First-principles data

* M-phase (P21/c) HfO2 (010) film with 6 layers of metal ions and vacuum on both sides, with 2 × (O replaced by 2 F) on each face per 26 Å² cell: one-shot HSE06 on r2SCAN+rVV10 orbitals and geometries (remark: this method missed its lab check; the k-mesh can miss a band edge) ionisation energy from the bulk band edge (mean of both faces) 9.82 eV
* clean Ru(0001), phenol adsorbed, 1.01 nm² cell, gas at 10 Pa: transition-state theory on optB88-vdW//r2SCAN+rVV10 (remark: not checked against measurements) log10 of the equilibrium fractional coverage of the molecular (non-dissociated) precursor state at 250 °C, ignoring its reactions 0.0
* the reaction HCHO* → HCO* + H* on Si-terminated Mo3Si(110): rev-vdW-DF2 (remark: not checked against measurements) ΔE_rxn (species adsorbed separately) 0.37 eV
* reaction SiO* → O* + Si* on Si-terminated TaSi2(10-12): harmonic transition-state theory on optB88-vdW//rev-vdW-DF2 (remark: the same calculation in rev-vdW-DF2 missed its lab check on barriers) log10 of the forward rate coefficient in s⁻¹ at 200 °C 8.8, log10 of the forward rate coefficient in s⁻¹ at 300 °C 9.5, log10 of the forward rate coefficient in s⁻¹ at 400 °C 10.0, log10 of the probability of reaction per surface impingement from the gas at 300 °C 0.0
* gaseous WSCl3, name: trichlorosulfidotungsten: binary-encounter-Bethe (BEB) theory on Hartree-Fock orbitals with an ωB97M-V threshold (remark: not checked against measurements; Hartree-Fock's electronic state may differ from DFT's) total cross section for ionization by electron impact at 70 eV 16.2 Å², total cross section for ionization by electron impact at 100 eV 15.6 Å², total cross section for ionization by electron impact at 200 eV 12.2 Å², total cross section for ionization by electron impact at 500 eV 7.03 Å², total cross section for ionization by electron impact at 1000 eV 4.23 Å²
* copper (Cu) [Fm-3m], Mo impurity on the (100) surface, unreconstructed, with the step along [011], on the vicinal (9 -1 1) surface with terraces 11.4 Å wide, one Mo per 7.6 Å of step, relative to Mo in place of a top-layer Cu atom in the terrace's middle: r2SCAN+rVV10 on rescaled PBEsol geometries (remark: not checked against measurements; a single point with large forces left, so relaxing it would change the energy; relaxed with another moment than this method's) site energy for substitution of a step-edge Cu atom 0.15 eV, site energy for substitution of a top-layer Cu atom at the foot of the step -0.24 eV, energy of the adatom site at the step, with the extra Cu atom at its bulk chemical potential 0.50 eV, relative energy of the adatom-on-terrace configuration (additional Cu atom taken at the bulk energy per atom) 1.14 eV
* fcc Rh(111) junction with an N areal density of 12.4 × 10¹⁸ m⁻² between the two Rh leads, listed from the bottom up, close-packed rows parallel, the two leads twinned: LAK + Landauer transport (remark: the same calculation in r2SCAN missed its lab check on sharp joins of pure metals; an idealized interface) Sharvin-corrected specific resistance 0.876 fΩ m², mean electron reflection probability 66.0 %, G/A (Landauer) 0.7536 ×10¹⁵ S/m²
* a-InGaZnO4 obtained at a quenching rate of 270 K ps⁻¹, O atom (bonded to 2 In and 1 Ga; to 3 In and 1 Ga without the defect; 2.30 Å from the defect) at an O vacancy (charge +2; the missing O was bonded to 2 In, 1 Ga and 1 Zn; nearest metals In at 2.3 Å, Zn at 2.5 Å, In at 3.0 Å, Ga at 3.3 Å and Ga at 3.4 Å): LAK on r2SCAN geometries (remark: such values missed their lab check; a learned potential made the glass; includes a lasting rearrangement of the glass) C_Q (e²qQ/h) of ¹⁷O -4.13 MHz
* titanium trialuminide (TiAl3) [I4/mmm], Pt_Ti center: optB86b-vdW on r2SCAN geometries (remark: not checked against measurements) dissolution energy of Pt with elemental bulk Pt and Ti as reference states 0.15 eV
* alpha-alumina, Ge_Al-Va_Al associate, charge 0, spin 1, about C1 symmetry, nucleus: O with 3 Al at 1.87 to 1.94 Å, with the most spin, mean of 2 alike: HSE06 (remark: the ground state is unsure) atomic p spin population ρ_p (PAW sphere) 0.647 electrons
* monoclinic ZrO2 [P21/c], interstitial O, charge -1, spin 1/2, about C1 symmetry, nucleus: Zr with 8 O at 2.06 to 2.37 Å, 2.36 Å from the atom with the most spin: PBEsol on HSE06 geometries (remark: this charge is never the stable one; the isotropic part lacks core polarization) b(⁹¹Zr) (axial hf coupling, A∥ = a + 2b) -0.39 MHz
* 4H-silicon carbide, Ni_Si center, on the 2b site with 4 C neighbours at a mean 1.89 Å: r2SCAN net atomic charge of Ni from Bader analysis, defect charge state +2 0.74 e, net atomic charge of Ni from Bader analysis, defect charge state +1 0.75 e, net atomic charge of Ni from Bader analysis, defect charge state 0 0.77 e, net atomic charge of Ni from Bader analysis, defect charge state -1 0.81 e, net atomic charge of Ni from Bader analysis, defect charge state -2 0.74 e
* low-cristobalite SiO2 (101) facet terminated by single silanols at 4.9/nm², F atom (bonded to Ga) of intact adsorbed GaF3, coverage 0.61 per nm²: r2SCAN ΔSCF on r2SCAN+rVV10 geometries (remark: not checked against measurements) F 1s BE shift (reference: F attached to Ga in GaF3 vapor) -1.88 eV, ΔBE_initial(F 1s) vs. F bonded to Ga in GaF3(g) -1.23 eV, screening contribution to the F 1s binding energy shift with respect to F bound to Ga in gaseous GaF3 -0.65 eV
* wurtzite GaN with In on 33.3% of the cation sites, (0001) film at -2% biaxial strain, one quasi-random Ga32In16N48 cell, uniform polarization reversal through the layered hexagonal structure: r2SCAN+rVV10 transition-state cell volume normalized per cation site 26.03 Å^3, saddle-point c/a ratio 1.785, theoretical E_gap (at the transition state) 1.39 eV
* first transition state in the aqueous cleavage of the Ga-O bond of Ga(OH)2(H2O)-OZn(OH)(H2O)2 (a cluster model of an oxide of In, Ga, Zn or Sn, such as IGZO or ITO) by HCl, 3 further explicit waters, etchant at 1 mol/L, its parts already together, a path on which the metal first binds the new group; at this point: Ga-Cl forms: B3LYP-D4/C-PCM d(Ga–O) for the bond to the leaving group 1.905 Å, absolute value of the imaginary frequency 42 cm^-1, Ga···Cl distance for the bond being formed 3.332 Å, angle θ between the incipient bond and the bond to the leaving group (LG) 167 deg
* amorphous TiO2 with 4.1 OH/nm², reaction O-H* + HfCp(OMe)3 → O-Hf(C5H5)(OMe)2* + MeOH (HfCp(OMe)3 = (cyclopentadienyl)trimethoxohafnium), 1.46 nm² cell, gas at 10 Pa: transition-state theory on rev-vdW-DF2//r2SCAN+rVV10 (remark: this method missed its lab check on sticking probabilities; one patch of a glass that a learned potential made; with estimated vibrations) log10 of the net rate per site in s⁻¹ at 150 °C, ignoring competing reactions 4.1, log10 of the net rate per site in s⁻¹ at 250 °C, ignoring competing reactions 4.1, log10 of the net rate per site in s⁻¹ at 350 °C, ignoring competing reactions 3.9, log10 of the net rate per site in s⁻¹ at 450 °C, ignoring competing reactions 3.1